Simulation summary

When the (20-21) surface of Zr3BeB5 (space group P-62m) is calculated with r²SCAN, the surface energy per unit area is 3.23 J/m².

When a (112)-oriented surface of tetragonal Be2GeN4Si (space group I-4) is calculated with r²SCAN (remark: may be polar), the surface energy per unit area is 3.11 J/m².

We ran r²SCAN on the (121) surface of AgPtRhO4 (space group Imma) (remark: may be polar) and found that its surface energy per unit area is 1.42 J/m².

When a (120)-oriented surface of orthorhombic LaPtRh3SbTe3Y3 (space group Amm2) is calculated with r2SCAN+rVV10 (remark: may be polar), the surface energy per unit area is 1.22 J/m².

We ran r²SCAN on the (110) surface of Sr2Bi2ZnTi3O12 (space group Cm) and found that its surface energy per unit area is 0.98 J/m².

When a (210)-oriented surface of cubic Co4LuZr (space group F-43m) (spin polarisation off) is calculated with GGA-PBEsol, the surface energy per unit area is 2.52 J/m².

We ran r²SCAN on a (011)-oriented surface of orthorhombic AuCs5ORb4 (space group Cmcm) and found that its surface energy per unit area is 0.08 J/m².

We ran r²SCAN on a (111)-oriented surface of triclinic HgO3V (space group P-1) and found that its surface energy per unit area is 0.35 J/m².

We ran GGA-PBEsol on a (111)-oriented surface of cubic CrFeV2 (space group Fm-3m) (spin polarisation off) and found that its surface energy per unit area is 3.68 J/m².

We ran r²SCAN on a (010)-oriented surface of orthorhombic CoMnP4 (space group P2_12_12) (spin polarisation off) and found that its surface energy per unit area is 1.75 J/m².

We ran r²SCAN on a (101)-oriented surface of tetragonal C4Sc3 (space group P4/mnc) and found that its surface energy per unit area is 1.61 J/m².

When the (110) surface of D03 Fe3Co (space group Fm-3m) is calculated with r²SCAN, the surface energy per unit area is 2.60 J/m².